Calculated properties

Formula, Space group, Case, Theory, Remark, Result
Pt8H, "F-43m, cubic", spin polarisation off, r²SCAN, -, formation energy per atom 0.1 eV/atom
TiPb3O6, "C2/m, monoclinic", -, G₀W₀@r2SCAN, -, computed fundamental band gap from G₀W₀ 2.25 eV
Ti6HgN4, "Cmcm, orthorhombic", -, r2SCAN+rVV10, -, volume 12 A^3/atom
CoMgO2, "P2_1/m, monoclinic", -, r2SCAN+U+rVV10, -, volume 9 A^3/atom
ZrNdSb, "I4/mmm, tetragonal", -, r²SCAN, -, calculated density 7.32 g cm⁻³; decomposition energy (negative if stable) 18 meV/atom; electronic density of states at the Fermi level N(EF) 0.85 per eV per atom
MoAs, P-6m2, (10-11) surface, r²SCAN, -, E_surf 1.6 J/m²
Al6Cu5 (001), "Immm, orthorhombic", -, r²SCAN, "on (001), nearest to Al, at a higher saddle than the lowest, with the bond at 1.26 Å", ETS for N2 dissociation in r2SCAN 1.836 eV
TlAsO3, R-3, -, rev-vdW-DF2, -, calculated density 6.56 g cm⁻³; decomposition energy (negative if stable) -28 meV/atom
FeCo7, P-6m2, -, r²SCAN, -, net magnetization 1.9 μB/atom
CuNbO3, C2/m, -, r2SCAN+U, -, calculated density 4.94 g cm⁻³; decomposition energy (negative if stable) 23 meV/atom
PdNi2 (051), "Immm, orthorhombic", -, r²SCAN, -, E_surf 1.9 J/m²
Au8MgAg7F32, "I422, tetragonal", -, PBE0, -, formation energy per atom -1.3 eV/atom